Computed values

elementary step CH3NHCH* + * → CH3NHC* + H* on W(110); r2SCAN+rVV10//rev-vdW-DF2 (remark: not checked against measurements); ΔrE for separately adsorbed species -0.74 eV
adsorbed SiCl2 on the Si-terminated (111) surface of C54-phase TiSi2 at a preadsorbed Si coverage of 17.6 atoms nm⁻², 1.36 nm² of surface per periodic cell; rev-vdW-DF2 (remark: the surface itself rearranges; the layer rearranges into a lower form than its reference; the layer has a lower arrangement that the search missed; the search may have missed a lower arrangement of the layer); net charge of the adsorbed species by Bader analysis -0.18 e; ΔΦ_ads 0.34 eV; highest unscaled harmonic adsorbate frequency ω_max 511 cm⁻¹
NbAl3 (213) surface (space group I4/mmm), outer planes as cut: Al/Al/Nb/Al at depths of 0.0/0.4/0.7/1.1 Å, axes: 3.8 × 3.8 × 8.6 Å; r2SCAN+rVV10//rev-vdW-DF2 (remark: not checked against measurements); work function 4.24 eV
gaseous SiHF2Cl, name: chlorodifluorosilane; B2GP-PLYP-D3(BJ)//ωB97X-D3(BJ) (remark: not checked against measurements; the ion is at best metastable); VDE (anion) 2.37 eV